Simulation summary

At the DFT-PBEsol level, rhombohedral rubidium yttrium sulfide (RbYS2) (space group R-3m, rhombohedral) shows a C33 of 83.52 GPa, a C44 of 28.25 GPa, a ν_VRH of 0.244, a speed of sound (longitudinal, polycrystalline) of 4.762 km/s, a polycrystalline shear wave velocity of 2.772 km/s and a θD^el of 307.4 K.

According to HSE03, zinc blende ZnSe ((110) biaxial strain, ε = +2%) has a theoretical E_gap of 2.06 eV. As measured, ZnSe (F-43m) has a band gap of 2.7 eV (p-type).

According to DFT-PBEsol, trigonal VNbCN (space group P3m1, trigonal) (remark: without LO-TO splitting) has a highest phonon wavenumber at q = 0 (without LO–TO splitting) of 738 cm-1.

At the DFT-PBEsol level, CaF2-type cobalt disilicide (-3% uniaxial strain parallel to [001]) shows a theoretical E_gap of 0.00 eV.

According to DFT-PBEsol, B2 RuTi (space group Pm-3m) has an electron-phonon resistivity at 300 K of 5.2 μΩ cm.

According to DFT-PBEsol, layered LiRhO2 (ε_biax = -3% in the (0001) plane, all other strains zero) has a total energy per atom referenced to zero strain of 21.34 meV per atom and a mean in-plane normal stress in the tension-positive convention of -12.62 GPa.

According to MACE-MPA-0 (machine-learned potential), tetragonal ordered Hf0.5Zr0.5N (space group P4/mmm, tetragonal) has a bulk modulus B of 267 GPa.

According to DFT-PBEsol, cubic LiRuIn2 intermetallic (space group Fm-3m, cubic) has an electronic density of states near the Fermi level (within about 0.2 eV) of 0.494 states/eV per atom, an average Fermi velocity of 6.454 10⁵ m/s, an arithmetic mean of the Voigt and Reuss shear moduli of 46.19 GPa, a VRH Young's modulus of 121.5 GPa, a C11 of 137.6 GPa and a C12 of 95.32 GPa.